Simulation summary

GGA-PBE predicts that wurtzite ZnTe has a single-crystal elastic constant C33 of 86.99 GPa, a single-crystal elastic constant C44 of 18.30 GPa, a Hill-averaged Poisson ratio of 0.282, a longitudinal wave speed c$_L$ in a polycrystal of 3.647 km/s, an isotropic aggregate V$_S$ of 2.011 km/s and a Θ$_D$ (elastic) of 215.8 K. Measurements on ZnTe (F-43m) find a Poisson's ratio of 0.3, a longitudinal speed of sound of 3.8 km/s (298 K) and a Debye temperature of 223 K.